Simulation summary

crystal; theory; calculated smallest direct band-gap energy E_g,dir [eV]
wurtzite-derived ZnTiN2; HSE06; 3.98